First-principles data

Fe2ZnAl (P4/mmm) was studied in r²SCAN, where its D(E) averaged from about 0.4 eV below to about 0.4 eV above E_F equals 0.548 states/eV per atom, its spin polarization around the Fermi energy equals -42.36 % and its largest local magnetic moment (spin contribution) equals 2.429 μB.